Simulation summary

Within r2SCAN+rVV10, zinc- and zirconium-codoped wurtzite GaN, with 16.7% and 16.7% of cation sites occupied, respectively ((0001) film at +2% biaxial strain, one quasi-random Ga32Zn8Zr8N48 cell) (remark: not checked against measurements) is found to have a lattice parameter a of 3.332 angstrom and a cell length c of 5.122 angstrom.
An ordered monolayer of the alkyne C10H18 (R-C≡CH → RCC* + ½ H2, R = octyl) on bare Au(111) surface was studied in BEEF-vdW on rev-vdW-DF2 geometries (remark: not checked against measurements; without the herringbone reconstruction; a small difference, which magnifies errors), where its reaction energy ΔEr per molecule inserted into the monolayer (from 3.92 to 4.58 molecules/nm², negative if downhill) equals 0.1 eV and its reaction energy ΔEr per molecule inserted into the monolayer (from 4.58 to 5.49 molecules/nm², negative if downhill) equals 0.2 eV.
Within PBEsol on HSE06 geometries, an O vacancy with added NH (charge 0; 1.2 Å into the amorphous InGaZn4O7 from the interface; nearest its centre are H at 0.5 Å, N at 0.5 Å and Ga at 2.0 Å) in a stack of amorphous HfO2 on amorphous InGaZn4O7 (remark: atoms' shifts narrowly missed their lab check; one small model of the interface) is found to have an initial-state Ga 2p XPS shift produced by the defect at a single atomic site 2.0 Å from its center of 0.00 eV, an initial-state Zn 2p XPS shift produced by the defect at a single atomic site 2.1 Å from its center of 0.00 eV, an initial-state Hf 4f XPS shift produced by the defect at a single atomic site 2.3 Å from its center of -0.03 eV, an initial-state O 1s XPS shift produced by the defect at a single atomic site 2.6 Å from its center of 0.01 eV, an initial-state Zn 2p XPS shift produced by the defect at a single atomic site 2.7 Å from its center of 0.14 eV and an initial-state O 1s XPS shift produced by the defect at a single atomic site 2.8 Å from its center of -0.08 eV.
tetragonal ordered PtCd0.5Zn0.5 (space group P4/mmm, no. 123) ((100) top surface, current along [010], single crystal with fully diffuse surfaces) was studied in r2SCAN + a Boltzmann size-effect model (remark: not checked against measurements; its bulk resistivity comes from a calculation that missed its lab check), where its line resistivity at 295 K (5 nm CD, aspect ratio 1) equals 36.3 μΩ-cm, its line resistivity at 295 K (10 nm CD, aspect ratio 1) equals 20.4 μΩ-cm and its line resistivity at 295 K (20 nm CD, aspect ratio 1) equals 12.1 μΩ-cm.
fluorine incorporated in place of oxygen in an amorphous oxide of In, Ga and Zn in the atomic ratio 2:1:2 (at an O site originally bonded to Ga at 1.80 Å, Zn at 1.96 Å, In at 2.10 Å) was studied in HSE06 (relaxed in HSE06) (remark: a learned potential made the glass; not checked against measurements; one site in one model), where its (+1/−1) defect level below the bottom of the conduction band equals -0.74 eV.
Within B2GP-PLYP-D3(BJ)//ωB97X-D3(BJ), the gas-phase reaction e + PtBr3 → PtBr2 + Br⁺ + 2e (remark: not checked against measurements) is found to have a thermochemical reaction threshold ΔE(0 K) of 13.39 eV.
Within DFT (r2SCAN), B(C)–B(C) in diamond (carbon) (in its lowest form at each charge) (remark: the pair may not be bound) is found to have an Ω_rel for q = -2 with EF at the valence-band maximum of 3.8 Å3, a relaxation volume of the defect with charge -2, electron chemical potential at the CBM of 2.2 Å3, a biaxial strain coefficient of the formation energy ((001) plane, tensile strain positive) in charge state -2, Fermi energy at the valence-band maximum of -191 meV/%, a strain sensitivity of the defect formation energy under [110] uniaxial tensile stress, signed minimum over orientations (q = -2, Fermi level at VBM) of -95 meV/% and a maximum strain derivative of the defect formation energy over orientations, uniaxial tension along [110], charge state -2, Fermi level at the VBM of -93 meV/%.
A Ga atom (bonded to 5 O; 3.84 Å from the defect) at interstitial H (charge -1; as a hydroxyl; nearest metals Zn at 2.2 Å, Ga at 2.3 Å, Zn at 2.5 Å, Zn at 2.6 Å and Zn at 2.7 Å) in non-crystalline Ga-Zn oxide of metal composition Ga:Zn = 1:5 was studied in DFT (r2SCAN) (remark: not checked against measurements; a learned potential made the glass; metals trap two of the electrons, and in HSE06 such forms are almost never as stable as charge +1; includes a lasting rearrangement of the glass; without the cell's charged background, about 0.2 eV higher per unit of positive charge; with the core hole its sign may differ), where its Ga 1s binding energy shift in the initial-state approximation, relative to the Ga mean in the pristine film equals -0.19 eV and its Ga 1s BE shift (initial state only, same atom, defective minus pristine) equals -0.07 eV.
gaseous CoCp(CO)(N2) (name: carbonyl(cyclopentadienyl)(dinitrogen)cobalt) was studied in B2GP-PLYP-D3(BJ)//ωB97X-D3(BJ) (remark: not checked against measurements; the double hybrid and the other functionals disagree; the ion is at best metastable), where its VDE of the anion equals -0.22 eV.
An O atom (bonded to 2 In and 1 Zn; 2.49 Å from the defect) at an O vacancy holding one H (charge +1; as H on metal; the missing O was bonded to 3 In; nearest metals In at 2.1 Å, In at 2.3 Å, In at 2.6 Å, In at 2.9 Å and In at 3.3 Å) in a-InGaZnO (In:Ga:Zn = 5:1:6) was studied in LAK on r2SCAN geometries (remark: such values missed their lab check; a learned potential made the glass), where its NQCC C_Q for ¹⁷O equals -4.68 MHz.
Within HSE06+D3(BJ), a regular Sn-Al bond with added H near the interface of amorphous Al2O3 on SnO(001) (0.7 Å into the SnO from interface 1) (remark: one site in one model; the passivant doesn't stay bonded at the defect; the defect moves or rebonds away from this site; not checked against measurements) is found to have a passivation energy ΔE_pass w.r.t. molecular H2 at EF − E_VBM = Eg/2 in SnO (< 0 if exothermic) of 0.10 eV.
Fe on Si's site in 4H-SiC (space group P63mc) (4H polytype, charge +2, spin 1, on the hexagonal site of Si, about C3v symmetry, nucleus: Si with 4 C at 1.87 to 1.92 Å, 3.11 Å from the atom with the most spin, mean of 9 alike) was studied in r2SCAN on HSE06 geometries (remark: may be spin-contaminated; the isotropic part lacks core polarization), where its A_iso(²⁹Si) equals -12.0 MHz and its anisotropic part b of the silicon-29 hyperfine interaction (where A∥ = a + 2b) equals -1.41 MHz.
the reaction Mo(N(CH3)2)4(g) + 2/3 Si3H8(g) → MoSi2(s) + 4 CH3NCH2(g) + 14/3 H2(g) was studied in CCSD(T) with measured sublimation enthalpies and rev-vdW-DF2's formation energy of the solid, where its enthalpy of reaction at 298 K equals -0.20 eV.
the B–Ca pair (neutral atoms, isolated) (lowest electronic state found, spin-unrestricted) was studied in scalar-relativistic r2SCAN, where its total spin squared ⟨S²⟩ at an interatomic distance of 0.8 Å equals 0.75, its total spin squared ⟨S²⟩ at an interatomic distance of 0.9 Å equals 0.76, its total spin squared ⟨S²⟩ at an interatomic distance of 1 Å equals 0.76, its total spin squared ⟨S²⟩ at an interatomic distance of 1.1 Å equals 0.76, its total spin squared ⟨S²⟩ at an interatomic distance of 1.2 Å equals 0.76 and its total spin squared ⟨S²⟩ at an interatomic distance of 1.3 Å equals 0.76.
Within scalar-relativistic r2SCAN, an isolated pair of neutral Si and Sb atoms (lowest electronic state found) is found to have a HOMO energy at 1.3 Å of -4.40 eV, a HOMO energy at 1.4 Å of -4.78 eV, a HOMO energy at 1.5 Å of -5.17 eV, a HOMO energy at 1.6 Å of -5.55 eV, a HOMO energy at 1.8 Å of -6.14 eV and a HOMO energy at 2 Å of -6.16 eV.
La(W) in 2H-tungsten diselenide (in the growth that favours it most, with chemical potentials relative to the elements of -5.51 eV for La and -1.24 eV for W) was studied in r2SCAN+rVV10 with HSE06 band edges (remark: not checked against measurements), where its energy of formation for net charge -1 with the electron chemical potential at the VBM equals 5.68 eV, its energy of formation for net charge -3 with the electron chemical potential at the VBM equals 7.86 eV and its energy of defect formation with the Fermi level at the gap centre equals 4.93 eV.
dissociative electron ionisation of an isolated MoH2 molecule into MoH⁺, atomic hydrogen and 2 outgoing electrons was studied in r2SCAN-D4//ωB97X-D3(BJ) (remark: not checked against measurements), where its thermochemical reaction threshold ΔE(0 K) equals 10.29 eV.
An In atom (bonded to 5 O; to 6 O without the defect; 3.97 Å from the defect) at an O vacancy (charge +2; the missing O was bonded to 1 In and 3 Ga; nearest metals In at 2.0 Å, Ga at 2.3 Å, Ga at 2.5 Å, Ga at 2.6 Å and Ga at 2.9 Å) in non-crystalline In-Ga oxide of metal composition In:Ga = 1:1 was studied in LAK on r2SCAN geometries (remark: such values missed their lab check, which had only other elements; a learned potential made the glass), where its ¹¹⁵In quadrupolar coupling constant C_Q equals 248 MHz.
Within RPBE ΔSCF on r2SCAN+rVV10 geometries, a Cl atom (bonded to Mo) of intact adsorbed MoCl5 on bare RuAl(110) (coverage 1.00 per nm²) (remark: its lab check passed, but had no case like this; at best metastable, as a reacted form is lower; a charge-transfer final state, so the main line may lie higher) is found to have a Cl 2p3/2 binding energy (referenced to the Fermi level, calibrated to one measured line) of 197.13 eV.
An ordered monolayer of the thiol C11H24S (R-SH → RS* + H*, R = undecyl, H* on a surface anion) on pristine m-HfO2(-111) (4.58 molecules per nm², 2 per cell) was studied in optB88-vdW on rev-vdW-DF2 geometries (remark: not checked against measurements; protons moved, so the layer isn't quite the equation's product), where its per-molecule reaction energy ΔEr (from the uncoated surface and gaseous reactant, ΔEr < 0 favorable) equals -2.43 eV.
Within ωB97M-V/SMD//B3LYP-D4, the aqueous reaction in which the HO2⁻ anion oxidizes the silicon–germanium bond of the SiGe model cluster SiHF2-GeH3 (3 further explicit waters, etchant at 1 mol/L, multistep oxidation) (remark: this method missed its lab check; ωB97M-V's barriers for Ge and SiGe are far above those from measured etch rates) is found to have a ΔG‡ at 25 °C (maximum rise in G from the reactants or any prior minimum) of 38.8 kJ/mol and a lg(k/s⁻¹) per bond from Eyring theory at 25 °C and c(etchant) = 1 mol/L of 6.0.
An H atom (neighbours Zn at 1.62 Å (which has 3 O), In at 2.00 Å (5 O); nearest O at 2.52 and 2.53 Å) at an O vacancy holding one H (charge -1; as H on metal; the missing O was bonded to 2 In and 1 Zn; nearest metals Ga at 1.1 Å, Zn at 1.8 Å, Zn at 2.0 Å, In at 3.3 Å and Zn at 3.4 Å) in amorphous In-Ga-Zn oxide (In:Ga:Zn = 3:1:1) was studied in DFT (r2SCAN) (remark: such values missed their lab check, which had only other elements; a learned potential made the glass; it may ionize in a larger cell; metals trap two of the electrons, and in HSE06 such forms are almost never as stable as charge +1), where its ²H quadrupole coupling constant C_Q equals 0.055 MHz and its ηQ equals 0.40.
Within transition-state theory on PBE0-D3(BJ), the gas-phase reaction Ti(C5Me5)(OiPr)3 → Ti(C5Me5)(OH)(OiPr)2 + propene (remark: not checked against measurements) is found to have a lg(k∞/s⁻¹) at T = 200 °C of -14.3, a lg(k∞/s⁻¹) at T = 300 °C of -9.4 and a lg(k∞/s⁻¹) at T = 400 °C of -6.0.
an isolated pair of neutral Mn and Ga atoms (lowest electronic state found, head-on collision, by centre-of-mass energy) was studied in scalar-relativistic Hartree-Fock (remark: not checked against measurements), where its internuclear separation at closest approach for E = 3 eV equals 1.943 angstrom, its internuclear separation at closest approach for E = 10 eV equals 1.592 angstrom, its internuclear separation at closest approach for E = 30 eV equals 1.295 angstrom, its internuclear separation at closest approach for E = 100 eV equals 1.007 angstrom, its internuclear separation at closest approach for E = 300 eV equals 0.758 angstrom and its internuclear separation at closest approach for E = 1000 eV equals 0.533 angstrom.